At the r2SCAN level, MgGaAlO4 (No. 91) (300 K) shows a lattice thermal conductivity of 39 W m-1 K-1, an isotopically pure lattice thermal conductivity of 40 W m-1 K-1, a phonon thermal conductivity for a grain size of 100 nm of 17 W m-1 K-1, a phonon thermal diffusivity Dph of 13 mm²/s, an isochoric heat capacity per unit volume of 2.96 MJ/(m³ K) and a heat-capacity-weighted anharmonic phonon linewidth as a percentage of frequency of 0.65.
At the r2SCAN level, Cd4BeS5 (I-4) (remark: signs depend on the cell's orientation) shows an EO coefficient r41 of -2.10 pm/V, an EO coefficient r63 of -1.97 pm/V, an EO coefficient r51 of -1.63 pm/V and an EO coefficient r13 of -1.62 pm/V.
At the r²SCAN+rVV10 level, Ca6P3N (No. 148) (300 K) shows a cubic force at classical thermal amplitudes (% of harmonic) of 17, a percentage of the inverse lifetime of heat-carrying phonons due to four-phonon collisions of 5 and a wave-like tunneling share of κL in percent of 11.
At the r2SCAN level, In2SnO5 (No. 62) (300 K) shows a phonon frequency below which 50% of the heat is carried of 45 cm-1 and a phonon frequency below which 90% of the heat is carried of 218 cm-1.